r2SCAN meta-GGA run on SnIn4Au3Sr2 [P-4m2] finished: unscreened plasma energy of free electrons = 4.90 eV, least unscreened plasma energy over polarisations = 3.91 eV, lowest plasmon = 11.12 eV, plasmonic quality −ε1/ε2 at 633 nm = 0.58, sunlight absorbed by an opaque piece = 35 %, daylight through a 10 nm film = 31 %
r2SCAN meta-GGA run on HoMnGe [Pnma] finished: unscreened plasma energy of free electrons = 1.94 eV, least unscreened plasma energy over polarisations = 1.82 eV, lowest plasmon = 15.65 eV, sunlight absorbed by an opaque piece = 52 %, daylight through a 10 nm film = 29 %, width of hyperbolic range = 0.00 eV
r2SCAN meta-GGA run on MgRhCuIn [F-43m] finished: unscreened plasma energy of free electrons = 7.08 eV, lowest plasmon = 12.68 eV, plasmonic quality −ε1/ε2 at 633 nm = 0.60, sunlight absorbed by an opaque piece = 32 %, daylight through a 10 nm film = 48 %, mean interband ε2 from 800 to 2500 nm = 13
r2SCAN meta-GGA run on Ba2MgAg4Al3 [P-4m2] finished: unscreened plasma energy of free electrons = 4.01 eV, least unscreened plasma energy over polarisations = 3.86 eV, lowest plasmon = 8.97 eV, plasmonic quality −ε1/ε2 at 633 nm = 0.70, sunlight absorbed by an opaque piece = 33 %, daylight through a 10 nm film = 33 %
r2SCAN meta-GGA run on InPtMg [P-62m] finished: unscreened plasma energy of free electrons = 5.40 eV, least unscreened plasma energy over polarisations = 5.22 eV, lowest plasmon = 11.92 eV, plasmonic quality −ε1/ε2 at 633 nm = 1.1, sunlight absorbed by an opaque piece = 26 %, daylight through a 10 nm film = 27 %
r2SCAN meta-GGA run on AmYbO4 [R-3m] finished: unscreened plasma energy of free electrons = 1.71 eV, least unscreened plasma energy over polarisations = 0.43 eV, lowest plasmon = 14.55 eV, sunlight absorbed by an opaque piece = 74 %, daylight through a 10 nm film = 60 %, width of hyperbolic range = 0.02 eV
r2SCAN meta-GGA run on Zn2PtLa5 [Pbam] finished: unscreened plasma energy of free electrons = 2.19 eV, least unscreened plasma energy over polarisations = 2.06 eV, lowest plasmon = 11.17 eV, plasmonic quality −ε1/ε2 at 633 nm = 0.45, sunlight absorbed by an opaque piece = 36 %, daylight through a 10 nm film = 24 %
r2SCAN meta-GGA run on ZrRuAs [P-62m] finished: unscreened plasma energy of free electrons = 2.81 eV, least unscreened plasma energy over polarisations = 1.94 eV, lowest plasmon = 21.04 eV, sunlight absorbed by an opaque piece = 47 %, daylight through a 10 nm film = 19 %, width of hyperbolic range = 0.00 eV